{"compound": "TiTaSi4", "space_group": "F222", "system": "(001) plane strained biaxially by -3%", "method": "SevenNet-l3i5 (machine-learned potential)", "cell volume per atom [A^3/atom]": 14}
{"compound": "LuAgSe2", "space_group": "P212121", "system": "+2.4% uniaxial strain along [100]", "method": "r²SCAN+rVV10", "computed minimum direct band gap [eV]": 1.581}
{"compound": "SnGeSi6", "space_group": "P3m1", "method": "DFT (PBE)", "formation energy from the elements [eV atom⁻¹]": 0.1}
{"compound": "GaAl7N8", "space_group": "Pmm2", "method": "SevenNet-0 (machine-learned potential)", "cell volume per atom [A^3/atom]": 11}
{"compound": "Ti2V2Si3Ge", "space_group": "Pmmm", "method": "PET-OMat-S (machine-learned potential)", "remark": "without LO-TO splitting", "highest Γ-point phonon frequency [cm-1]": 414}
{"compound": "GaAuS3", "space_group": "C2/c", "method": "DFT (PBE)", "CBM effective mass [m_0]": 0.51}
{"compound": "HfTiO4", "space_group": "P-4m2", "method": "DFT (PBEsol)", "remark": "doubtful", "CBM effective mass [m_0]": 1.04}
{"compound": "Ti3Nb2C2N3", "space_group": "Imm2", "system": "-2.25% biaxial strain in the (001) plane, other dimensions held", "method": "MACE-MPA-0 (machine-learned potential)", "E_strain [meV atom⁻¹]": 24.07, "mean in-plane normal stress in the tension-positive convention [GPa]": -17.57}
{"compound": "In5GaN6", "space_group": "P3m1", "system": "uniaxial [11-20] strain of -1%", "method": "hybrid DFT (HSE06)", "computed minimum direct band gap [eV]": 0.832}
{"compound": "GaS", "system": "isolated sheet, +0.5% in-plane uniaxial strain perpendicular to the shortest lattice vector", "method": "DFT (r2SCAN)", "conduction band minimum below the vacuum level [eV]": 3.7}
{"compound": "NiCuAl2", "space_group": "P4/mmm", "system": "biaxially strained by +4.5% in the (001) plane, cell otherwise fixed", "method": "DFT (PBEsol)", "density of states within about 0.2 eV of the Fermi energy [states/eV per atom]": 0.270, "Fermi velocity averaged over the Fermi surface [10⁵ m/s]": 8.561, "E_strain [meV atom⁻¹]": 44.60, "mean in-plane normal stress in the tension-positive convention [GPa]": 11.77}
{"compound": "Mo", "space_group": "Im-3m", "method": "DFT (r2SCAN)", "c44 [GPa]": 107.0, "Poisson's ratio (Hill)": 0.299, "polycrystalline longitudinal elastic wave velocity v_l [km/s]": 6.622, "shear sound speed (polycrystalline) [km/s]": 3.547, "Debye characteristic temperature from elastic data [K]": 471.2, "measured": "C44 110 GPa (bcc, single crystal, 298 K), Poisson's ratio 0.3, longitudinal speed of sound 6300 m/s (typical value), transverse speed of sound 3.49 km/s, Debye temperature 460 K (calorimetric, natural isotopic composition)"}